Crystal & Space group & Theory & Calculated band gap [eV] \\
\hline
BaSnSiS$_4$ & P2$_1$/m, no. 11 & HSE06 & 2.46 \\
K$_2$CaNpTe$_4$ & P2/m, no. 10 & HSE06 & 1.26 \\
C14H10F6N6 & C2/c & HSE06 & 4.20 \\
Mn2Am3Sb3O14 & R-3m & HSE06 & 2.20 \\
PbFe3(CO3)4 & C2 & HSE06 & 3.67 \\
MnFe$_3$As$_4$ & Pm, no. 6 & r²SCAN & 0.00 \\
BiInSn2Se5 & Cmc21 & r²SCAN+rVV10 & 1.19 \\
Sc$_8$NiCu$_2$ & C2/m, no. 12 & r²SCAN & 0.00 \\